Simulation summary

Ba$_{5}$BiSbO$_{2}$ in Cm, no. 8 was studied in HSE06, where its mixing enthalpy with respect to C2/m Ba$_{5}$Bi$_{2}$O$_{2}$ and C2/m Ba$_{5}$Sb$_{2}$O$_{2}$ equals 0.485 meV per atom.